First-principles data

When the reaction GeH2(g) + Cl* → GeH2Cl* (insertion in a surface bond) at a surface Si atom on chlorine-covered silicon (001) 2×1 surface (in-plane supercell area 2.36 nm²) is calculated with r2SCAN+rVV10 (remark: not checked against measurements), the ΔE‡ (from the adsorbed state) is 0.03 eV, the transition state energy with respect to the isolated reactants is -0.44 eV, the E$_a$,rev is 1.44 eV and the energetic span δE, max(E$_j$ − E$_i$) with state j after state i is 0.03 eV. We ran ωB97M-V//r2SCAN+rVV10 with a CCSD(T) cluster correction on the etch step (*O)2SiF(OH) + HF(g) + NH3(g) → (*O)SiF2(OH) + *OH + NH3(g) (HF breaking the Si-O back bond, with NH3 as the proton's relay) on amorphous SiO2 with 4.1 OH per nm² (at a site where one Si atom starts bonded to F at 1.59, O at 1.59, O at 1.61, O at 1.63 Å, 1.45 nm² cell) (remark: r2SCAN+rVV10 missed its lab check on barriers; one patch of a glass that a learned potential made; one site of one small amorphous model; the reference surface relaxed to a lower form; the surface is metastable, as it has a lower form) and found that its barrier height measured from the adsorbed state is 0.49 eV, its TS energy relative to separated reactants is -0.83 eV and its backward barrier from an intermediate is 0.33 eV.